Computed values

tetragonal B₃N₂P (I-4m2, #119), under uniaxial strain of +3% in the [100] direction
functional: GFN1-xTB (tight binding)
total energy per atom referenced to zero strain: 11.78 meV per atom
σ_uniaxial (tensile > 0): 15.69 GPa

tetragonal LiO (P4₂/mnm, #136), under uniaxial strain of -0.8% in the [100] direction
functional: r2SCAN
total energy per atom referenced to zero strain: -0.012 meV per atom
σ_uniaxial (tensile > 0): 0.044 GPa

wurtzite CdO, +2% strain along [1-100], no Poisson relaxation
functional: SOGGA
total energy per atom referenced to zero strain: 2.600 meV per atom
σ_uniaxial (tensile > 0): 2.756 GPa

FeAsTe (P21/c), -2% uniaxial strain along [010]
functional: PET-OMat-S (machine-learned potential)
total energy per atom referenced to zero strain: 4.985 meV per atom
σ_uniaxial (tensile > 0): -4.535 GPa

tetragonal ordered AlAs₀.₅Sb₀.₅ (P-4m2, #115), +2.4% equibiaxial strain in (001)
functional: PBEsol
total energy per atom referenced to zero strain: 8.044 meV per atom
direction-averaged in-plane stress σip (positive for tension): 2.035 GPa

CsZnTlF4 (I4mm), +3% uniaxial strain along [001]
functional: PBEsol
total energy per atom referenced to zero strain: 1.018 meV per atom
σ_uniaxial (tensile > 0): 0.885 GPa

In5PAs2Sb2 (Imm2), +3.6% shear strain between [100] and [001]
functional: PBEsol
total energy per atom referenced to zero strain: 3.888 meV per atom
shear stress: 1.157 GPa

Ge2Si (I41/amd), +2% biaxial strain in the (110) plane, other dimensions held
functional: PBEsol
total energy per atom referenced to zero strain: 9.192 meV per atom
direction-averaged in-plane stress σip (positive for tension): 3.275 GPa

rhombohedral Ga₄Al₃P₃Sb₄ (R3m, #160), applied [0001]–[1-100] shear of +2.25%
functional: PBEsol
total energy per atom referenced to zero strain: 1.238 meV per atom
shear stress: 0.711 GPa

monoclinic Ca₂InSbO₆ (C2/m, #12), ε_biax = +1.6% in the (100) plane, all other strains zero
functional: MACE-MPA-0 (machine-learned potential)
total energy per atom referenced to zero strain: 6.820 meV per atom
direction-averaged in-plane stress σip (positive for tension): 5.009 GPa

orthorhombic ordered Sc₀.₅In₀.₅N (Pmmn, #59), under uniaxial strain of -2% in the [001] direction
functional: PBEsol
total energy per atom referenced to zero strain: 4.692 meV per atom
σ_uniaxial (tensile > 0): -6.238 GPa

β-Ga2Se3 (Cc), -0.8% biaxial strain in the (001) plane
functional: PBEsol
total energy per atom referenced to zero strain: 0.784 meV per atom
direction-averaged in-plane stress σip (positive for tension): -0.661 GPa

SrMgAg5 (I-4m2), +1.5% uniaxial strain along [001]
functional: PET-OMAD-S (machine-learned potential)
total energy per atom referenced to zero strain: 1.431 meV per atom
σ_uniaxial (tensile > 0): 1.492 GPa

MgAg2SnSe4 (I-42m), +1% biaxial strain in the (100) plane, other dimensions held
functional: AM05
total energy per atom referenced to zero strain: 1.630 meV per atom
direction-averaged in-plane stress σip (positive for tension): 0.981 GPa

tetragonal LiLa₂AuO₂Se₂ (P-4m2, #115), +2.4% equibiaxial strain in (001)
functional: PBEsol
total energy per atom referenced to zero strain: 8.483 meV per atom
direction-averaged in-plane stress σip (positive for tension): 2.944 GPa

monoclinic Mo₂S₂SeTe (Cm, #8), -1% equibiaxial strain in (100)
functional: r2SCAN+D3(BJ)
total energy per atom referenced to zero strain: 2.923 meV per atom
direction-averaged in-plane stress σip (positive for tension): -2.355 GPa

tetragonal CuInGeS₄ (I-4, #82), +3% equibiaxial strain in (100)
functional: r2SCAN
total energy per atom referenced to zero strain: 8.076 meV per atom
direction-averaged in-plane stress σip (positive for tension): 1.867 GPa

CdGa2O4 (P-42m), +2.4% biaxial strain in the (001) plane
functional: SevenNet-0 (machine-learned potential)
total energy per atom referenced to zero strain: 6.180 meV per atom
direction-averaged in-plane stress σip (positive for tension): 2.757 GPa

hexagonal GeO₂, +3% equibiaxial strain in (0001)
functional: PET-OMAD-S (machine-learned potential)
total energy per atom referenced to zero strain: 4.796 meV per atom
direction-averaged in-plane stress σip (positive for tension): 1.801 GPa

monoclinic In₅GaAsPSb₄ (Cm, #8), under uniaxial strain of -0.5% in the [100] direction
functional: PBEsol
total energy per atom referenced to zero strain: 0.112 meV per atom
σ_uniaxial (tensile > 0): -0.230 GPa

wolframite-type MgWO₄ (P2/c, #13), +0.8% equibiaxial strain in (001)
functional: PBEsol
total energy per atom referenced to zero strain: 1.068 meV per atom
direction-averaged in-plane stress σip (positive for tension): 1.921 GPa

orthorhombic Hg₃ZnSeTe₃ (Pmm2, #25), +2.4% equibiaxial strain in (001)
functional: rev-vdW-DF2
total energy per atom referenced to zero strain: 4.060 meV per atom
direction-averaged in-plane stress σip (positive for tension): 0.753 GPa

Au5Sn (R32), +1.5% uniaxial strain along [0001]
functional: LDA
remark: doubtful: the k-mesh, or the interpolation on it, may be too coarse
total energy per atom referenced to zero strain: 2.031 meV per atom
σ_uniaxial (tensile > 0): 2.497 GPa

orthorhombic CsRb₂MgBr₅ (Immm, #71), -1.5% equibiaxial strain in (100)
functional: r2SCAN
total energy per atom referenced to zero strain: 2.040 meV per atom
direction-averaged in-plane stress σip (positive for tension): -0.608 GPa

tetragonal AgZnPO₄ (I-4, #82), +0.8% equibiaxial strain in (001)
functional: PBEsol
total energy per atom referenced to zero strain: 0.248 meV per atom
direction-averaged in-plane stress σip (positive for tension): 0.406 GPa

B-type Sc₂O₃, under uniaxial strain of +0.75% in the [001] direction
functional: rigid-ion Morse (force field)
total energy per atom referenced to zero strain: 0.654 meV per atom
σ_uniaxial (tensile > 0): 2.413 GPa

tetragonal BaZrO₃ (I4/mcm, #140), -3% equibiaxial strain in (001)
functional: rigid-ion Morse (force field)
remark: doubtful
total energy per atom referenced to zero strain: 39.13 meV per atom
direction-averaged in-plane stress σip (positive for tension): -14.25 GPa

rhombohedral In₃Al₂P₂Sb₃ (R3m, #160), ε_biax = +3% in the (0001) plane, all other strains zero
functional: PBEsol
total energy per atom referenced to zero strain: 19.63 meV per atom
direction-averaged in-plane stress σip (positive for tension): 3.427 GPa

Ag2ZnSiS4 (Pc), +3% biaxial strain in the (010) plane, other dimensions held
functional: MACE-MPA-0 (machine-learned potential)
total energy per atom referenced to zero strain: 15.39 meV per atom
direction-averaged in-plane stress σip (positive for tension): 3.545 GPa

AlPbO3 (P-31m), +0.5% uniaxial strain along [11-20]
functional: PBEsol
total energy per atom referenced to zero strain: 0.186 meV per atom
σ_uniaxial (tensile > 0): 0.796 GPa

rhombohedral SnSb₂Te₄ (R-3m, #166), -1.2% equibiaxial strain in (0001)
functional: rVV10
total energy per atom referenced to zero strain: 1.976 meV per atom
direction-averaged in-plane stress σip (positive for tension): -0.784 GPa

monoclinic ordered MgS₀.₂₅Te₀.₇₅ (Cm, #8), +2% equibiaxial strain in (001)
functional: r2SCAN
total energy per atom referenced to zero strain: 3.895 meV per atom
direction-averaged in-plane stress σip (positive for tension): 1.009 GPa